Simulation summary

monoclinic As1 Pt2 (C2/m, monoclinic) by r2SCAN → N(E_F) with SOC 0.32 per eV per atom
orthorhombic Ag1 Ba2 Hf1 S5 (Cmc2₁, orthorhombic) by r²SCAN+rVV10 → N(E_F) with SOC 0.29 per eV per atom
YAu4In (Cmmm) by r2SCAN → N(E_F) with SOC 0.38 per eV per atom
Mg6Ga12Sn (R-3) by r2SCAN → N(E_F) with SOC 0.37 per eV per atom